First-principles data

As measured, unstrained ZnO (zinc blende, F-43m) has a band gap of 3.27 eV. DFT (PBEsol) predicts that ZnO (F4̄3m) (+2.25% shear, axes [001] and [110]) has a computed electronic band gap of 0.56 eV.
DFT (PBEsol) predicts that K₂Pd₃Te₄ (Fmmm) has a bulk modulus B_0 of 19 GPa.